First-principles data

DFT (r2SCAN) predicts that Nb substituting for Hf in HfTiGe (space group P4/nmm) (1 in 8) has a DOS near E$_F$ (about ±0.4 eV) of 0.705 states/eV per atom. DFT (r2SCAN) predicts that As$_2$CuY$_2$ (space group P6$_3$/mmc, No. 194) has a ΔH$_f$ of -1.37 eV per atom. HISS predicts that the (10$\bar{1}$0) face of ordered K$_{2.5}$Li$_{0.5}$Sb (space group R$\bar{3}$m, No. 166) (8.6 Å film) (remark: doubtful: it includes the strain energy of another functional's geometry) has a specific surface energy of 0.35 J/m². SOGGA gives the (010) face of Cd$_3$SeTe$_2$ (space group Cc, No. 9) (6.7 Å film) an ionisation energy of 5.25 eV. PET-OMat-S (machine-learned potential) predicts that MgZn3C4N8 (space group C2) has an atomic volume of 13.8 Å³/atom. DFT (LDA) predicts that Sb at the Sn position in La$_3$NiPd$_2$Sn$_3$ (space group P31m, No. 157) (1 in 9) has a DOS near E$_F$ (about ±0.4 eV) of 0.486 states/eV per atom. r²SCAN-L gives Sn at the As position (next to 4 In) in As$_3$GaIn$_6$P$_4$ (space group Cm, No. 8) (1 in 9) (remark: doubtful: it includes the strain energy of another functional's geometry) a substitutional energy of 1.67 eV. HSE06+D3(BJ) gives a neutral Bi-on-Te antisite defect (next to 2 Bi and 1 Sb) in Bi$_5$S$_4$SbTe$_5$ (space group P1, No. 1) (30-atom cell) a theoretical largest spacing between adjacent energy levels near the Fermi level of 0.381 eV and a theoretical occupied-unoccupied gap of 0.000 eV. HISS gives CoSnTi (space group Pnma, No. 62) a DOS near E$_F$ (about ±0.4 eV) of 0.334 states/eV per atom. hybrid DFT (HSE06) predicts that AlOZr$_3$ (space group Cmcm, No. 63) has an atomic volume of 17.1 Å³/atom. mBEEF predicts that As at the vanadium position in A15 PdV$_3$ (1 in 24) (remark: doubtful: it includes the strain energy of another functional's geometry) has a substitutional energy of -0.60 eV. hybrid DFT (HSE06) gives Cd substituting for Cu in CuAl2Se3I (space group Cm) (16.7% Cd) a theoretical largest spacing between adjacent energy levels near the Fermi level of 2.188 eV and a theoretical occupied-unoccupied gap of 0.000 eV. r²SCAN+D3(BJ) gives a 2D sheet of PtTe$_2$ (space group C2/m, No. 12) (1 layer) an EA of 4.08 eV. DFT-PBEsol predicts that the (10$\bar{1}$0) face of P$_2$Sr$_3$ (space group P$\bar{3}$m1, No. 164) (17.6 Å film) has an avg. NN distance r$_{NN}$ of 2.975 Å, a vertical distance between the film's topmost and bottommost nuclei of 16.07 Å and a shortest interatomic distance d$_{min}$ of 2.916 Å. DFT-PBEsol gives a (101) slab of NiTi$_2$ (about 14 Å thick ({310} on the underlying cubic axes), with Nb for the outermost Ti) a work function φ of 3.66 eV. hybrid DFT (HSE06) gives the (100) face of ordered Ga$_{0.2}$Al$_{0.8}$As$_{0.4}$Sb$_{0.6}$ (space group I$\bar{4}$m2, No. 119) (8.4 Å film) a specific surface energy of 0.63 J/m². r²SCAN0 gives Sb substituting for Cd (next to 4 Se) in Cd3Se2Te (space group P31m) (1 in 18) (remark: doubtful) a theoretical largest spacing between adjacent energy levels near the Fermi level of 1.836 eV. hybrid DFT (HSE06) gives Pb at the Si position in Au$_3$RbSi (space group R3, No. 146) (1 in 7) a substitutional energy of 0.55 eV. MS0 gives InNb (space group I4/mmm, No. 139) a DOS near E$_F$ (about ±0.4 eV) of 0.604 states/eV per atom. DFT (r2SCAN) predicts that Mo at the Ti position in Ta$_5$Ti (space group P2$_1$/m, No. 11) (1 in 4) has an a-axis length of 5.703 Å, a length of lattice vector b of 4.656 Å, a lattice constant c of 8.528 Å, a mean dopant–neighbour distance over the 8 closest atoms of 2.791 Å and a per-atom volume change ΔV/V$_0$ of -0.398 %. PET-MAD-S 1.6 (machine-learned potential) predicts that the (110) face of Mo$_3$Nb$_2$W$_6$ (space group C2/m, No. 12) (8.8 Å film) has a specific surface energy of 3.28 J/m². DFT (LDA) gives Zn at the Cu position in Cu$_2$Rb$_2$S$_4$Ti (space group P4$_2$/mcm, No. 132) (1 in 8) (remark: doubtful: it includes the strain energy of another functional's geometry) a substitutional energy of 0.83 eV. DFT (r2SCAN) gives As$_2$C$_2$TiV$_3$ (space group Cm, No. 8) a theoretical bandgap of 0.00 eV. HSE03 predicts that NiRhSi$_2$ (space group P4mm, No. 99) has a DOS near E$_F$ (about ±0.4 eV) of 0.279 states/eV per atom.